| Crystal | Space group | Method | Result | observed |
|---|---|---|---|---|
| CaRh₂B₂N | I4/mmm, tetragonal | DFT (r2SCAN) | crystallographic density D_x 6.47 g/cm3; decomposition energy ΔE_d (compound minus competing phases) 21 meV per atom; cohesive energy per atom 5.92 eV per atom; DOS(E_F) 0.25 per eV per atom | - |
| Ir₄Zn₃Ge | Im3̄m, cubic | DFT (r2SCAN) | crystallographic density D_x 15.83 g/cm3; cohesive energy per atom 4.83 eV per atom; DOS(E_F) 0.238 per eV per atom | - |
| KBaGe3Te | Cmcm | r2SCAN+rVV10 | crystallographic density D_x 4.57 g/cm3; decomposition energy ΔE_d (compound minus competing phases) 151 meV per atom; cohesive energy per atom 3.64 eV per atom; DOS(E_F) 0.22 per eV per atom | - |
| NaHS | P21/m | DFT (r2SCAN) | crystallographic density D_x 1.83 g/cm3; decomposition energy ΔE_d (compound minus competing phases) -90 meV per atom; cohesive energy per atom 2.93 eV per atom | NaHS (R-3m): density 1.79 g/cm³ (298 K) |
| β-InCl | - | r2SCAN+rVV10 | crystallographic density D_x 3.92 g/cm3; decomposition energy ΔE_d (compound minus competing phases) 69 meV per atom; cohesive energy per atom 2.92 eV per atom | density 4.18 g/cm³ (red form); InCl (P213): cohesive energy 2.95 eV per atom |
| scheelite-type AgReO₄ | - | r2SCAN+rVV10 | crystallographic density D_x 7.36 g/cm3; decomposition energy ΔE_d (compound minus competing phases) -151 meV per atom; cohesive energy per atom 5.19 eV per atom | density 6.933 g/cm³ |
| Sc₃Ga₅O₁₂ | Ia3̄d, cubic | DFT (r2SCAN) | crystallographic density D_x 5.26 g/cm3; decomposition energy ΔE_d (compound minus competing phases) 51 meV per atom; cohesive energy per atom 5.72 eV per atom | - |
| TaO₂(ClO₂) | P2₁, monoclinic | r2SCAN+rVV10 | crystallographic density D_x 5.42 g/cm3; decomposition energy ΔE_d (compound minus competing phases) 227 meV per atom; cohesive energy per atom 5.16 eV per atom | - |
| AsOBr | P21 | r2SCAN+rVV10 | crystallographic density D_x 4.03 g/cm3; decomposition energy ΔE_d (compound minus competing phases) 2 meV per atom; cohesive energy per atom 3.40 eV per atom | - |
| Li₃VS₄ | P4̄3m, cubic | DFT (r2SCAN) | crystallographic density D_x 1.59 g/cm3; decomposition energy ΔE_d (compound minus competing phases) -6 meV per atom; cohesive energy per atom 3.91 eV per atom | - |
| Na2TiN2 | Ibam | DFT (r2SCAN) | crystallographic density D_x 2.76 g/cm3; cohesive energy per atom 4.18 eV per atom | - |
| CaYbRhH6 | F-43m | DFT (PBEsol) | crystallographic density D_x 6.03 g/cm3; DOS(E_F) 0.27 per eV per atom | - |